Calculated properties

Li2O in Fm-3m, Mo substituting for Li, 1 in 32
functional: PBEsol
net μ_spin per cell: 5 Bohr magnetons

CaSbO4 in P-1, F_O (site 2 of 4), on 1 of 16 sublattice sites
functional: r2SCAN
net μ_spin per cell: 1 Bohr magnetons
maximum spin magnetic moment on a single atom: 0.187 Bohr magnetons

Sr3MnN3 in Cmcm, Pt_Mn, on 1 of 4 sublattice sites
functional: r2SCAN
net μ_spin per cell: 1 Bohr magnetons
maximum spin magnetic moment on a single atom: 1.346 Bohr magnetons

cubic ZnTe, Re_Zn, on 1 of 16 sublattice sites
functional: OFR2
net μ_spin per cell: 0.999 Bohr magnetons
maximum spin magnetic moment on a single atom: 0.633 Bohr magnetons